## orpiment (As2S3), +2% (010) biaxial strain
rev-vdW-DF2 results
harmonic average of the effective mass of holes over crystal directions: 0.838 mₑ
E_strained − E_unstrained: 4.396 meV atom⁻¹
avg. in-plane stress (+ = tension): 1.547 GPa

## cubic SnIrTiLi [F-43m, No. 216]
DFT-LDA results
harmonic average of the effective mass of holes over crystal directions: 0.798 mₑ
Hill shear modulus: 76.23 GPa
VRH Young's modulus: 198.7 GPa
stiffness matrix element C11: 230.8 GPa
stiffness matrix element C12: 136.9 GPa